First-principles data

r2SCAN molecular dynamics run on a-SiO2 surface with 4.1 Si-CH3 moieties per nm², one impact of a neutral 25 eV H atom, normal incidence, trajectory passing 0.98 Å from a H atom 1.2 Å above the top and 1.54 Å from a H atom 1.4 Å above the top, slab at 0 K, depth measured down from the host's highest atom, negative above it (remark: one trajectory, not a mean; a learned potential made the glass) finished: projectile–nearest-atom separation at 5.7 fs = 1.47 angstrom, projectile–nearest-atom separation at 6.6 fs = 1.58 angstrom, projectile–nearest-atom separation at 11.2 fs = 2.00 angstrom, projectile–nearest-atom separation at 15.9 fs = 1.15 angstrom, projectile–nearest-atom separation at 17.5 fs = 0.97 angstrom, projectile–nearest-atom separation at 19.3 fs = 0.85 angstrom
r2SCAN molecular dynamics run on initially clean Cu(111) carrying 9.1 Cl per square nanometre, one impact of a neutral 15 eV Ar atom, incident at 90° to the surface plane, undeflected path 0.84 Å from Cl and 0.17 Å from Cu, respectively 1.6 Å above and 0.4 Å below the highest host atom, depth positive below that atom, target temperature 0 K (remark: one trajectory, not a mean) finished: projectile–nearest-atom separation at 53.9 fs = 2.45 angstrom, projectile–nearest-atom separation at 70.5 fs = 2.73 angstrom, projectile–nearest-atom separation at 102.9 fs = 2.47 angstrom, projectile–nearest-atom separation at 145.6 fs = 2.51 angstrom, projectile–nearest-atom separation at 203.7 fs = 3.22 angstrom, projectile–nearest-atom separation at 257.3 fs = 4.01 angstrom